DFT results

Q: What does HISS give for a near-interface C dangling bond backed by three Si, SiO₂ on 4H-SiC(11-20) (interface 1, depth 0.9 Å on the 4H-SiC side) (remark: one site in one model; shallow levels aren't counted)?
A: The stable charge with the Fermi level at the VBM of 4H-SiC is 0.00 e and the stable charge with the Fermi level at the CBM of 4H-SiC is -1 e.